Crystal, Space group, Case, Functional, Result
OSn, Pmn2₁, Tl substitutional on Sn (Tl_{Sn}), "the study of a defect (r²SCAN+rVV10, against HSE06's band edges)", defect formation energy at mid-gap under the most favorable growth conditions 0.69 eV
AlCdCuS₃, Cm, As substitutional on S (As_{S}), "the study of a defect (r²SCAN, against HSE06's band edges)", defect formation energy at mid-gap under the most favorable growth conditions 0.85 eV
Bi₂Ge₃O₉, P6₃/m, Co substitutional on Ge (Co_{Ge}), "the study of a defect (r²SCAN, against HSE06's band edges)", defect formation energy at mid-gap under the most favorable growth conditions 1.00 eV
Cd₄Te₅Zn, R3m, P substitutional on Te (P_{Te}), "the study of a defect (r²SCAN+rVV10, against HSE06's band edges, with one trapped carrier's self-interaction removed)", defect formation energy at mid-gap under the most favorable growth conditions 0.66 eV
Bi2MoO6, Aea2, interstitial F, "the study of a defect (r²SCAN, against HSE06's band edges)", "defect formation energy at mid-gap under the most favorable growth conditions 1.78 eV; interstitial incorporation energy of fluorine from its elemental phase, with the Fermi level at the centre of the band gap -1.06 eV"
B₇Mg, Imma, Na substitutional on Mg (Na_{Mg}), "the study of a defect (r²SCAN, against HSE06's band edges)", defect formation energy at mid-gap under the most favorable growth conditions -0.28 eV
Cu₂HgS₃SiTe, Cm, interstitial O (Oᵢ), "the study of a defect (r²SCAN, against HSE06's band edges)", defect formation energy at mid-gap under the most favorable growth conditions 2.79 eV; interstitial formation energy at mid-gap (elemental reference) -1.60 eV
4H-CSi, -, S substitutional on Si (S_{Si}), "the study of a defect (r²SCAN, against HSE06's band edges)", defect formation energy at mid-gap under the most favorable growth conditions 4.85 eV; mid-gap defect formation energy minimised over sites and allowed chemical potentials 4.85 eV
As₄MgSn₂Zn, I4̄, vanadium substitutional on Sn, "the study of a defect (r²SCAN+rVV10, against HSE06's band edges)", defect formation energy at mid-gap under the most favorable growth conditions 1.60 eV; mid-gap defect formation energy minimised over sites and allowed chemical potentials 1.60 eV
HgMgSSe, R3m, interstitial O (Oᵢ), "the study of a defect (r²SCAN+rVV10, against HSE06's band edges)", defect formation energy at mid-gap under the most favorable growth conditions 1.74 eV; interstitial formation energy at mid-gap (elemental reference) -0.93 eV
Ca3GeO, Pnma, S on O's site, "the study of a defect (r²SCAN, against HSE06's band edges)", defect formation energy at mid-gap under the most favorable growth conditions 2.05 eV; mid-gap defect formation energy minimised over sites and allowed chemical potentials 2.05 eV
AsCdP, I2₁2₁2₁, interstitial Zn (Znᵢ), "the study of a defect (r²SCAN, against HSE06's band edges)", defect formation energy at mid-gap under the most favorable growth conditions 1.37 eV; interstitial formation energy at mid-gap (elemental reference) 0.76 eV
Gd2S3-type O₃Y₂, -, interstitial P (Pᵢ), "the study of a defect (r²SCAN, against HSE06's band edges)", defect formation energy at mid-gap under the most favorable growth conditions 0.86 eV; interstitial formation energy at mid-gap (elemental reference) 0.52 eV
CsK2Au3Sb2, R-3m, interstitial S, "the study of a defect (r²SCAN+rVV10, against HSE06's band edges)", defect formation energy at mid-gap under the most favorable growth conditions 1.37 eV; interstitial formation energy at mid-gap (elemental reference) -0.07 eV
Ge2TeSe, Pm, interstitial H, "the study of a defect (r²SCAN+rVV10, against HSE06's band edges)", defect formation energy at mid-gap under the most favorable growth conditions 1.30 eV
BeP₂, C2/c, Ge substitutional on P (Ge_{P}), "the study of a defect (r²SCAN, against HSE06's band edges)", defect formation energy at mid-gap under the most favorable growth conditions 1.36 eV
AsBePSi, Cc, Si antisite on the P site (Si_{P}), "the study of a defect (r²SCAN, against HSE06's band edges)", defect formation energy at mid-gap under the most favorable growth conditions 1.15 eV
Al₂N₄Sr₃, Pnna, interstitial H (Hᵢ), "the study of a defect (r²SCAN+rVV10, against HSE06's band edges)", defect formation energy at mid-gap under the most favorable growth conditions 0.55 eV
Te2O5, P21, Pa on Te's site, "the study of a defect (r²SCAN, against HSE06's band edges)", defect formation energy at mid-gap under the most favorable growth conditions 1.42 eV
K2Te2, P63/mmc, interstitial H, "the study of a defect (r²SCAN, against HSE06's band edges, with one trapped carrier's self-interaction removed)", defect formation energy at mid-gap under the most favorable growth conditions 1.42 eV
AgCa₂O₆Ta, P2₁/m, Pd substitutional on Ag (Pd_{Ag}), "the study of a defect (r²SCAN, against HSE06's band edges)", defect formation energy at mid-gap under the most favorable growth conditions -0.02 eV
Ag₂Ga₂STe₃, C2, Bi substitutional on Te (Bi_{Te}), "the study of a defect (r²SCAN+rVV10, against HSE06's band edges)", defect formation energy at mid-gap under the most favorable growth conditions 1.49 eV; mid-gap defect formation energy minimised over sites and allowed chemical potentials 1.49 eV
BiO₆Y₃, R3̄, vanadium substitutional on Y, "the study of a defect (r²SCAN, against HSE06's band edges)", defect formation energy at mid-gap under the most favorable growth conditions 2.46 eV
wurtzite InP, P6₃mc, interstitial I (Iᵢ), "the study of a defect (r²SCAN+rVV10, against HSE06's band edges)", defect formation energy at mid-gap under the most favorable growth conditions 4.18 eV; interstitial formation energy at mid-gap (elemental reference) 3.12 eV